According to HSE, a defect pair of a Sn substitutional on Si and the Cu interstitial in α-quartz SiO2 (space group No. 154) (charge +2, spin 1/2, about C1 symmetry, nucleus: O with 1 Si at 1.67 Å, 1 Cu at 1.87 Å and 1 Sn at 2.00 Å, 1.87 Å from the atom with the most spin) has a p-orbital spin population in the atom's PAW sphere of 0.049 electrons.
According to HSE, a defect pair of an Al substitutional on Hf and a Sn substitutional on Hf in monoclinic HfO2 (charge 0, spin 1/2, about C1 symmetry, nucleus: O with 1 Sn at 2.04 Å and 2 Hf at 2.07 to 2.17 Å, 2.77 Å from the atom with the most spin) (remark: a lower, rearranged state exists) has a ¹⁷O A-tensor eigenvalue of smallest magnitude of -0.12 MHz, a principal component of A(¹⁷O) with the second-largest magnitude of -0.41 MHz, a ¹⁷O principal hyperfine coupling constant (largest in magnitude) of -17.2 MHz and an A_iso^core(¹⁷O) of 4.43 MHz.